Crystal, Space group, Case, Functional, Computed widest gap near the Fermi level [eV], Computed gap between filled and empty levels [eV]
monoclinic Ba2 Ca1 Sr1 Te4, P2/m, "bismuth substitutional on tellurium (Bi_Te) (next to 3 Ba, 2 Ca and 1 Sr), 1 in every 16 substituted", DFT (r2SCAN), 0.987, 0.336